formula	space group	system	method	remark	heat of formation [eV per atom]
PAsTe3	P2_1/m	-	DFT (PBEsol)	-	0.08
Pb3PtBa	I4mm	-	HSE06 hybrid DFT	-	-0.56
Cu5Ir3Ti8	P4mm	-	DFT (PBEsol)	-	-0.31
TlHg2LiS4	I-42m	-	SG4	-	-0.35
RuCrNb2	Fm-3m	-	DFT (PBEsol)	-	-0.15
C4H6N2S3	P2_1/c	-	rVV10	-	-0.03
Mn2Sc	Fd-3m	-	DFT (PBEsol)	-	-0.16
Ga2ZnCuZr4	R-3m	-	PET-OMat-S (machine-learned potential)	-	-0.36
KBa2O6I	R-3	-	HSE06 hybrid DFT	-	-1.84
SnCuPAs	I2_12_12_1	-	DFT (PBEsol)	-	0.00
Zn2LuYP2O2	P2/m	-	BEEF-vdW	doubtful: it includes the strain energy of another functional's geometry	-1.87
Ni2CaBaSi2	P4mm	-	DFT-LDA	doubtful: it includes the strain energy of another functional's geometry	-0.54
GaInBaO4	Imma	-	r2SCAN meta-GGA	-	-2.13
In3RbI4	Cmmm	-	AM05	-	-0.87
In3LiCo4	P4/mmm	-	r2SCAN+rVV10	-	0.23
Cu4NiCo5	P3m1	-	optB88-vdW	doubtful: it includes the strain energy of another functional's geometry	0.09
Fe4CaSb12	Im-3	spins ferromagnetic	DFT (PBEsol)	-	-0.22
Hf3TiS4Se4	P-3m1	-	DFT-LDA	doubtful: it includes the strain energy of another functional's geometry	-1.45
Ni5Rh4	I4/mmm	-	r2SCAN meta-GGA	-	0.02
Sc2Ba2P2O	I4/mmm	-	BLYP	-	-1.83
In4NP2As	C2	-	r2SCAN meta-GGA	-	-0.22
CaCd3Se2Te2	P3m1	-	r2SCAN meta-GGA	-	-0.87
Sc4Ru	I4/m	-	PET-OMat-S (machine-learned potential)	-	-0.27
AuSbSe	C2/m	-	r2SCAN meta-GGA	-	-0.12
Pt3CuSi6	R-3m	-	DFT (PBEsol)	-	-0.43
In7Ir2Ca	I4/mmm	-	MS-PBEl	doubtful: it includes the strain energy of another functional's geometry	-0.25
Co4CuIn	F-43m	-	MACE-MPA-0 (machine-learned potential)	-	0.19
CoPtMnGe	F-43m	-	HSE06 hybrid DFT	-	-0.58
CdGa7	Fm-3m	-	GAM	-	-0.18
Cd2Zn3S3Se2	R-3m	-	vdW-DF	doubtful: it includes the strain energy of another functional's geometry	-0.58
GeIn4STe6	P-3m1	-	rev-vdW-DF2	-	-0.24
MoSrAsO2	P4/mmm	-	r2SCAN meta-GGA	-	-1.57